Computed values

gaseous GeCl2(OtBu), name: (tert-butoxo)dichlorogermanium by G0W0@ωB97X-D3(BJ)//ωB97X-D3(BJ) (remark: not checked against measurements) -> binding energy of occupied level 25 (counted from the highest, with levels of like energy grouped) 25.2 eV, binding energy of occupied level 26 (counted from the highest, with levels of like energy grouped) 25.5 eV, binding energy of occupied level 27 (counted from the highest, with levels of like energy grouped) 31.0 eV
gaseous CoCp(NCMe), name: (acetonitrile)(cyclopentadienyl)cobalt by G0W0@ωB97X-D3(BJ)//ωB97X-D3(BJ) (remark: not checked against measurements; a ground state's spin is unsure) -> binding energy of occupied level 25 (counted from the highest, with levels of like energy grouped) 17.2 eV, binding energy of occupied level 26 (counted from the highest, with levels of like energy grouped) 17.3 eV, binding energy of occupied level 27 (counted from the highest, with levels of like energy grouped) 17.7 eV, binding energy of occupied level 28 (counted from the highest, with levels of like energy grouped) 22.1 eV, binding energy of occupied level 29 (counted from the highest, with levels of like energy grouped) 24.6 eV, binding energy of occupied level 30 (counted from the highest, with levels of like energy grouped) 26.6 eV